Simulation summary

| formula | symmetry | case | functional | electron work function [eV] |
|---|---|---|---|---|
| AuCu3-type YIn3 | Pm-3m, cubic | (110) facet, terminated by a half layer of YIn, with 2 In beneath | r2SCAN meta-GGA | 3.69 |
| Ba7SnBi2O2 | I4/mmm | (103) surface, ending in Ba over BaO | r²SCAN+rVV10 | 1.91 |
| barium lanthanum manganese oxide (BaLaMn2O6) | P4/mmm, tetragonal | (001) facet, Mn-terminated, with 2 O beneath | r2SCAN meta-GGA | 5.36 |
| KTi5Se8 | C2/m | (100) surface, ending in Se over Ti | r2SCAN meta-GGA | 4.51 |
| Y3ScAl8 intermetallic | R3m, rhombohedral | (10-11) facet, Y-terminated, with 3 Al and Sc beneath | r2SCAN meta-GGA | 3.54 |
| VAuGa intermetallic | P4/nmm, tetragonal | (100) facet, terminated by a half layer of VAuGa, with VAuGa beneath | r2SCAN meta-GGA | 4.05 |
| CaPdSn2 intermetallic | Cmcm, orthorhombic | (001) facet, Sn-terminated, with CaPd beneath | r2SCAN meta-GGA | 4.25 |
| manganese cobalt gallium silicide (Mn2Co4GaSi) | R-3m, rhombohedral | (11-20) facet, Mn2Co4GaSi-terminated, with Mn2Co4GaSi beneath | r2SCAN meta-GGA | 4.77 |
| PrCuGe2 | Cmcm | (010) surface, ending in Cu over 2 Ge | r2SCAN meta-GGA | 4.40 |
| niobium vanadium phosphide (NbVP) | Pnma, orthorhombic | (001) facet, Nb-terminated, with P beneath | r2SCAN meta-GGA | 4.23 |
| iron silicide (Fe5Si3) | Im-3m, cubic | (211) facet, Fe2Si2-terminated, with Fe3Si beneath | r2SCAN meta-GGA | 4.47 |
| zirconium telluride (Zr2Te3) | R-3, rhombohedral | (10-10) facet, Zr2Te3-terminated, with Zr2Te3 beneath | r²SCAN+rVV10 | 4.46 |
| sigma-Ta2Al | P42/mnm | (001) surface, ending in Ta6Al5 over 4 Ta | r2SCAN meta-GGA | 4.42 |
| Sr2RhO4 | I41/acd | (001) surface, ending in O over Sr | r2SCAN meta-GGA | 2.89 |
| TmBe13 intermetallic | Fm-3c, cubic | (111) facet, terminated by a half layer of Be, with Be beneath | r2SCAN meta-GGA | 4.87 |
| In2Ti5N3 | R-3m | (0001) surface, ending in In over Ti and N | r2SCAN meta-GGA | 3.99 |
| C2 S1 Zr3 | P63/mmc, hexagonal | (10-10) facet, terminated by 0.5 S (out of ZrS), with Zr (out of ZrC), C (out of ZrC), ZrS0.5 (out of ZrS) and ZrC beneath | r2SCAN meta-GGA | 3.44 |
| LiVS2 | P-3m1 | (10-11) surface, ending in Li over S | r2SCAN meta-GGA | 3.53 |
| HfZr3N4 | R-3m | (0001) surface, ending in half a plane of Zr over N, Zr and N | r2SCAN meta-GGA | 3.87 |
| Zr2Ni2GaBi intermetallic | I-42d, tetragonal | (112) facet, GaBi-terminated, with 2 Ni beneath | r2SCAN meta-GGA | 4.77 |
| Fe3Al2Si4 | Cmcm | (001) surface, ending in half a plane of FeSi2 over Fe | r2SCAN meta-GGA | 4.68 |
| Zr5AlSn3 intermetallic | P63/mcm, hexagonal | (0001) facet, terminated by 2 Zr (out of Zr2Al), with Zr3Sn3 beneath | r2SCAN meta-GGA | 3.00 |
| HfFe2Si2 | Pbcm | (100) surface, ending in Si over Fe | r2SCAN meta-GGA | 5.17 |
| Ti3Rh2In3 | P-62m | (11-20) surface, ending in 2 In over In | r2SCAN meta-GGA | 4.34 |